Crystal, Space group, Theory, Remark, ΔE_mix vs. Pm-3m WO3 and Pm-3m WSe3 [meV per atom]
W2SeO5, I4/mmm, DFT (PBEsol), doubtful: the cell and its end members may not have kept one structure, 133.9